Computed values

We ran PBEsol on Sc at the bcc Mo Σ13 (510)[001] symmetric tilt boundary (one solute atom per 0.76 nm²) (remark: only its sign in r2SCAN was checked against measurements) and found that its Rice-Wang change in the work of separation per solute atom (negative if embrittling) (solute at its most stable site on either fracture surface) is -0.77 eV. When the recoil ejection of Hf from the surface of monoclinic HfO₂(1̄11):S (6.9 S per nm² in place of O, initially bare) (kick along the outward normal to the Hf atom, which has 5 Hf-S bonds to the surface and lies 1.21 Å below the highest atom, 1.31 nm² cell at 0 K, one trajectory after a recoil of 16.09 eV, the departing fragment being the kicked atoms with any ligands that hung on them, less any that have broken away) is calculated with r2SCAN molecular dynamics, the magnetic moment within the departing fragment's atomic spheres (at 109.37 fs) is 0.00 μB, the magnetic moment within the departing fragment's atomic spheres (at 133.37 fs) is 0.00 μB and the magnetic moment within the departing fragment's atomic spheres (at 232.68 fs) is 0.08 μB. When diffusion of the pair of substitutional P and a vacancy on Ni sites along the (110) twin boundary in MnP-type NiSi is calculated with PBEsol (remark: not checked against measurements; the defect's lowest form includes an antisite, and might come apart), the segregation energy from the same defect in bulk NiSi (negative if bound) is -0.72 eV. When an O atom (bonded to 3 In and 1 Zn; 3.10 Å from the defect) at interstitial H (charge -1; as H on metal; nearest metals Zn at 2.0 Å, In at 2.0 Å, Zn at 2.0 Å, Zn at 2.3 Å and Zn at 3.1 Å) in a-InZnO (In:Zn = 2:1) is calculated with r2SCAN (remark: not checked against measurements; a learned potential made the glass; it may ionize in a larger cell; usually not the lowest form at this charge; without the cell's charged background, about 0.2 eV higher per unit of positive charge; with the core hole its sign may differ), the initial-state O 1s binding-energy shift (relative to its element's mean in the defect-free film) is 0.46 eV and the initial-state O 1s binding-energy shift (relative to the same atom without the defect) is 0.01 eV. We ran r2SCAN on arsenic impurity on silicon site at an intrinsic (vacancy-type) Frank partial dislocation in Si (Fd3̄m, #227) (Burgers vector 1/3⟨111⟩, line along ⟨110⟩, fault plane (111), core structure: 5/7 ring, with every atom fourfold, one defect per 15.4 Å of line) (remark: this method missed its lab check) and found that its binding energy to the dislocation (positive if they attract, Fermi level 0.15 eV above the valence band) is 0.35 eV and its binding energy to the dislocation (positive if they attract, Fermi level 0.54 eV above the valence band) is 0.35 eV. We ran RPBE on r2SCAN geometries on vacancy-mediated antimony diffusion in PtAl₂ (Fm3̄m, #225) (on Al's site, paired with a vacancy of Al) (remark: not checked against measurements) and found that its solute-vacancy binding energy (positive if they attract) is 0.34 eV. We ran r2SCAN ΔSCF on r2SCAN+rVV10 geometries on a C atom (in C5H14OSbSeSi; bonded to 3 H and C) of the adsorbed product of the step O-Sb(OEt)2* + Se(SiMe3)2 → O-Sb(OEt)(Se(SiMe3))* + SiMe3(OEt) (earlier: Sb(OEt)3 binds at O-H and loses OEt as EtOH) on OH-terminated α-cristobalite SiO₂(101) bearing 4.9 single Si–OH groups per square nanometer (coverage 0.61 per nm²) (remark: not checked against measurements; the product may have lower forms) and found that its initial-state part of the C 1s shift (relative to C bonded to 3 H and C in gaseous Sb(OEt)3) is 0.52 eV. When an O atom (neighbours Ga at 1.87 Å (which has 4 O), In at 2.08 Å (5 O), In at 2.19 Å (6 O); 3.76 Å from the defect) at an O vacancy (charge 0; the missing O was bonded to 2 In, 1 Ga and 1 Zn; nearest metals Zn at 1.5 Å, Ga at 1.6 Å, In at 2.7 Å, In at 2.7 Å and Zn at 3.2 Å) in amorphous 2:1:2 indium-gallium-zinc oxide is calculated with r2SCAN (remark: such values missed their lab check; a learned potential made the glass), the quadrupole coupling C_Q of ¹⁷O is 3.85 MHz and the field-gradient asymmetry η is 0.32.